{"formula": "MgPb", "sg": "P4/mmm", "case": "+2.4% biaxial strain in the (001) plane", "xc": "LDA", "DOS near E_F (about ±0.2 eV) [states/eV per atom]": 0.424, "Fermi-surface average of v_F [10⁵ m/s]": 13.00, "mean in-plane stress σ_∥ (positive = tensile) [GPa]": -0.253}
{"formula": "PbGe", "sg": "P63mc", "case": "+1.5% biaxial strain in the (11-20) plane", "xc": "r2SCAN", "DOS near E_F (about ±0.2 eV) [states/eV per atom]": 0.122, "energy relative to the unstrained structure [meV per atom]": 3.386, "mean in-plane stress σ_∥ (positive = tensile) [GPa]": 1.250}
{"formula": "Pt2NiPdGe2Si2", "sg": "Pm", "case": "+4.5% shear strain between [100] and [001]", "xc": "AM05", "DOS near E_F (about ±0.2 eV) [states/eV per atom]": 0.294}
{"formula": "Co1 Ge1 Ni1 Si1", "sg": "P2_1", "case": "+2% biaxial strain parallel to (001), zero out-of-plane strain", "xc": "PBE", "DOS near E_F (about ±0.2 eV) [states/eV per atom]": 0.521, "energy relative to the unstrained structure [meV per atom]": 10.12, "mean in-plane stress σ_∥ (positive = tensile) [GPa]": 6.438}
{"formula": "Nb1 Se3 Te1 W1", "sg": "P3m1", "case": "+3% biaxial strain parallel to (0001), zero out-of-plane strain", "xc": "r²SCAN+rVV10", "DOS near E_F (about ±0.2 eV) [states/eV per atom]": 0.511, "energy relative to the unstrained structure [meV per atom]": 24.04, "mean in-plane stress σ_∥ (positive = tensile) [GPa]": 5.380}
{"formula": "N5 Nb2 Ta2 Zr1", "sg": "I4/mmm", "xc": "r2SCAN", "remark": "doubtful", "DOS near E_F (about ±0.2 eV) [states/eV per atom]": 0.335}
{"formula": "Cu2 P1 S2 Sc1", "sg": "I4/mmm", "xc": "PBE", "DOS near E_F (about ±0.2 eV) [states/eV per atom]": 0.740}
{"formula": "Cd1 Ir4", "sg": "R-3m", "xc": "PBEsol", "DOS near E_F (about ±0.2 eV) [states/eV per atom]": 0.900}